## magnesium monoxide (MgO), complex formed by an Al atom occupying a Mg lattice site and a Ti atom occupying a Mg lattice site, charge 0, spin 3/2, about C2v symmetry, nucleus: Mg with 6 O at 2.09 to 2.33 Å, 2.95 Å from the atom with the most spin, mean of 2 alike
PBEsol on HSE06 geometries results
remark: not a gapped ground state in this method
²⁵Mg NQCC: 5.93 MHz
∫(ρ↑ − ρ↓) dV over the atom's Voronoi cell: 0.035 electrons